Calculated properties

HfO2 [Pca21], missing O atom (v_{O}), charge +1, spin 1/2, on the O site with 3 Hf at a mean 2.10 Å, about C1 symmetry
functional: DD-PBE0 on HSE06 geometries
remark: the electron may be partly the host's own
total spin population on the Hf atoms: 0.61 electrons
total spin population on the O atoms: 0.38 electrons